{"formula": "Zr6CO2", "sg": "P-31m", "case": "(10-10) surface, 9.7 Å film", "xc": "DFT (LDA)", "WF [eV]": 3.31}
{"formula": "hexagonal Ti₃Co₂Au₃", "sg": "P-62m", "case": "(10-10) surface, film thickness 17.6 Å", "xc": "vdW-DF3-opt2", "WF [eV]": 4.34}
{"formula": "cubic MgLaYAl", "sg": "F-43m", "case": "(1 1 0) surface, film thickness 7.9 Å", "xc": "DFT (r2SCAN)", "WF [eV]": 3.54}
{"formula": "monoclinic Ba₂Au₆AgZn", "sg": "C2/m", "case": "(0 1 0) surface, film thickness 13.8 Å", "xc": "hybrid DFT (HSE06)", "WF [eV]": 3.91}